Computed values

Formula & System & Method & q_ads (Bader, net) [e] & Δφ upon adsorption [eV] & Absolute net spin population of the adsorbate from Hirshfeld analysis [μB] \\
\hline
HF/Ni(100), clean surface & non-dissociative adsorption, θ = 1.04 nm⁻² & r2SCAN+rVV10 & -0.07 & -0.03 & 0.01 \\